Simulation summary

Formula & Symmetry & Method & E_form [eV atom⁻¹] \\
\hline
Pd2Pt2P & Ccc2 & r2SCAN & -0.4 \\
Zr2Pd4In3 & P-3m1 & r2SCAN & -0.6 \\
TaNi6Ga & P4/mmm & r2SCAN & -0.3 \\
Mn7F16 & R-3 & r2SCAN+U & -2.9 \\
Pd12GeBi3 & P4/mmm & r2SCAN & -0.2 \\
CsTmZnTe3 & Cmcm & r2SCAN+rVV10 & -1.3 \\
Ba2Co(BO3)2 & C2/m & r2SCAN+U & -2.7 \\
CsCu5Se3 & Pmma & r2SCAN & -0.4 \\